Formula	Symmetry	Theory	Result
rhombohedral Be3Nb	R-3m	r2SCAN meta-GGA	Bader partial charge averaged over Nb sites 0.46 e; Bader partial charge averaged over Be sites -0.15 e
monoclinic CaHf2N6Zr3	C2/m	r2SCAN meta-GGA	Bader partial charge averaged over Ca sites 1.35 e; Bader partial charge averaged over Hf sites 2.16 e; Bader partial charge averaged over Zr sites 2.01 e; Bader partial charge averaged over N sites -1.95 e